Within r2SCAN, tetragonal PaCoPN in P4/nmm is found to have a Co spin moment magnitude (with SOC) of 0.73 μ_B and a spin contribution to the total magnetic moment with SOC of 0.62 μB per formula unit.